Simulation summary

hybrid DFT (HSE06) predicts that PbY₂WO₇ (Cmcm, no. 63) has a calculated band gap of 1.83 eV.
G0W0 with spin-orbit coupling predicts that SnS (P2₁3, no. 198) has a calculated band gap of 2.29 eV. Experimentally, SnS (Pnma) has a band gap of 1.09 eV (300 K, indirect).
hybrid DFT (HSE06) gives Cd₃MoN₄ (I4̄2m, no. 121) a calculated band gap of 2.20 eV.
r2SCAN+rVV10 predicts that AlSi₂C₂N (P3m1, no. 156) has a calculated band gap of 0.23 eV.
hybrid DFT (HSE06) predicts that BiAs₃O₉ (P3̄m1, no. 164) has a calculated band gap of 4.47 eV.
hybrid DFT (HSE06) predicts that Al₂SbAs (P4̄m2, no. 115) has a calculated band gap of 1.33 eV.
hybrid DFT (HSE06) predicts that Y₃InSe₆ (Pnnm, no. 58) has a calculated band gap of 1.45 eV.
hybrid DFT (HSE06) gives MgWN₂ (P6̄m2, no. 187) a calculated band gap of 1.18 eV.
hybrid DFT (HSE06) gives Sr2SnSe4 (Ama2) a calculated band gap of 2.87 eV.
hybrid DFT (HSE06) gives Rb₃Y₄Cu₆O₄I₁₃ (Pmma, no. 51) a calculated band gap of 3.41 eV.
hybrid DFT (HSE06) predicts that SnGeSi₂H₄ (Pm, no. 6) has a calculated band gap of 1.81 eV.
GW (G0W0 from r2SCAN) gives InGa₃Se₅ (P1, no. 1) (start: r²SCAN) a calculated band gap of 3.13 eV.
hybrid DFT (HSE06) gives SrPtO₃ (R3̄, no. 148) a calculated band gap of 3.06 eV.
hybrid DFT (HSE06) gives SrPbS₂ (R3̄m, no. 166) a calculated band gap of 2.46 eV.
hybrid DFT (HSE06) predicts that InGa3Te4 (R3m) has a calculated band gap of 0.99 eV.
DFT (r2SCAN) gives Tb₂Ni₂O₇ (Fd3̄m, no. 227) (remark: 4f levels left out) a calculated band gap of 0.74 eV.
hybrid DFT (HSE06) predicts that Ag₄CrF₇ (P2₁, no. 4) has a calculated band gap of 2.71 eV.
hybrid DFT (HSE06) gives (NH4)3CsSn4Cl12 (P1) a calculated band gap of 3.25 eV.
hybrid DFT (HSE06) gives Cu3P4S3I3 (Pnma) a calculated band gap of 2.50 eV.
HSEsol predicts that MgAlGeN3 (P21) has a calculated band gap of 4.62 eV.
DFT (r2SCAN) gives CsLa₂Te₃ (P3̄m1, no. 164) a calculated band gap of 0.00 eV.
hybrid DFT (HSE06) gives Ba₄AgTa₃O₁₂ (R3̄, no. 148) a calculated band gap of 3.54 eV.
r2SCAN+rVV10 predicts that LiP3 (I212121) has a calculated band gap of 1.02 eV.
DFT (r2SCAN) predicts that NiCuZn₂ (P4/mmm, no. 123) has a calculated band gap of 0.00 eV.